Computed values

formula & system & method & remark & activation barrier with respect to the separately adsorbed reactants [eV] \\
\hline
reaction Rh(MeCp)(chd)* + O* → Rh(cyclo[C(CH2)CHCHCHCH])(chd)* + OH* on Rh(211) precovered with 7.9 O per nm² & 1.78 nm² cell, chd: 1,3-cyclohexadiene & rev-vdW-DF2 & this method missed its lab check on clean surfaces' barriers; the layer rearranges into a higher form than its reference, and a lower one may exist; an adsorbate's ring lies on the surface, and has nearly left its metal & 0.85 \\
the reaction CF3C(O)2CHC(CF3)O* + O* → CF3C(O)2CC(CF3)O* + OH* on Ir(100) & - & r2SCAN+rVV10//rev-vdW-DF2 & the same calculation in rev-vdW-DF2 missed its lab check & 1.23 \\